Cd2S3TeZn2 [P3m1]
functional: HSE06
calculated band-gap energy: 0.36 eV